{"compound": "Cr1 Hf4", "space_group": "I4/m", "method": "DFT (LDA)", "average DOS within approximately ±0.2 eV of the Fermi level [states/eV per atom]": 1.258}